Experimentally, GaTe (C2/m) has an electronic permittivity of 6.2. According to r2SCAN, monoclinic GaTe (space group C2/m) has an electronic part of the relative permittivity at the r²SCAN level of 8.66. According to r2SCAN, Cd5OS4 (space group I-4m2) has an electronic part of the relative permittivity at the r²SCAN level of 5.70. At the r2SCAN level, In3AsP2 (space group Cc) shows an electronic part of the relative permittivity at the r²SCAN level of 10.49. According to r2SCAN, BiSb3Se6 (space group P21/m) has an electronic part of the relative permittivity at the r²SCAN level of 15.67. At the r2SCAN level, Y2Si3O3N4 (space group P21) shows an electronic part of the relative permittivity at the r²SCAN level of 4.12. According to r2SCAN, ZnAg2SiS4 (space group I-4) has an electronic part of the relative permittivity at the r²SCAN level of 5.88. According to r2SCAN, TaCsN2 (space group I-42d) has an electronic part of the relative permittivity at the r²SCAN level of 5.69. At the r2SCAN level, SnC6P2H18Cl4 (space group P21/c) shows an electronic part of the relative permittivity at the r²SCAN level of 2.90. In experiments on ZrSiO4 (I41/amd), the electronic permittivity is 3.84 (zircon, at optical frequencies, approximate). According to r2SCAN, zircon (ZrSiO4) has an electronic part of the relative permittivity at the r²SCAN level of 3.87. According to r2SCAN, In2TeS2 (space group Cmc21) has an electronic part of the relative permittivity at the r²SCAN level of 6.74. According to r2SCAN, sulvanite Cu3NbTe4 (space group P-43m) has an electronic part of the relative permittivity at the r²SCAN level of 9.40. According to r2SCAN, BiLaSrBaO6 (space group P-1) has an electronic part of the relative permittivity at the r²SCAN level of 4.35. At the r2SCAN level, ZnMgSeS (space group P3m1) shows an electronic part of the relative permittivity at the r²SCAN level of 4.92. At the r2SCAN level, Ba2ZnP2 (space group Ibam) shows an electronic part of the relative permittivity at the r²SCAN level of 8.44. According to r2SCAN, MgTeO4 (space group Cmcm) has an electronic part of the relative permittivity at the r²SCAN level of 3.22. According to r2SCAN, ZnHgCa2S4 (space group I-42m) has an electronic part of the relative permittivity at the r²SCAN level of 4.94.